{"formula": "Sc2MgRh4Ga", "sg": "P4/mmm", "xc": "r2SCAN", "cell volume per atom [Å³ per atom]": 15.2}
{"formula": "Nb2S2ICl", "sg": "Imm2", "xc": "r2SCAN", "cell volume per atom [Å³ per atom]": 23.5}
{"formula": "LiMnIn2Cl5", "sg": "Cmc21", "xc": "r²SCAN+U+rVV10", "cell volume per atom [Å³ per atom]": 25.0}
{"formula": "Ba2Pd2Ga3", "sg": "C2/m", "xc": "r2SCAN", "cell volume per atom [Å³ per atom]": 23.9}
{"formula": "Cs3Y2US6", "sg": "C2/m", "xc": "r²SCAN+rVV10", "cell volume per atom [Å³ per atom]": 29.3}
{"formula": "ZrFe4As2", "sg": "P42/mnm", "xc": "r2SCAN", "cell volume per atom [Å³ per atom]": 14.1}
{"formula": "manganese cobalt ruthenium antimonide (MnCoRuSb)", "sg": "F-43m, no. 216", "xc": "r2SCAN", "cell volume per atom [Å³ per atom]": 14.3}
{"formula": "K2TlTeS", "sg": "P21/m, no. 11", "xc": "r²SCAN+rVV10", "cell volume per atom [Å³ per atom]": 33.1}
{"formula": "BaMg2ZnIn intermetallic", "sg": "I4mm, no. 107", "xc": "r2SCAN", "cell volume per atom [Å³ per atom]": 28.0}
{"formula": "Ba2CuMgFe2F14", "sg": "C2/c", "xc": "r²SCAN+U", "cell volume per atom [Å³ per atom]": 13.1}
{"formula": "Ba3Co2O8", "sg": "R-3m", "xc": "r²SCAN+U", "cell volume per atom [Å³ per atom]": 15.4}
{"formula": "Ti6CrRh5 intermetallic", "sg": "Cmmm, no. 65", "xc": "r2SCAN", "cell volume per atom [Å³ per atom]": 14.5}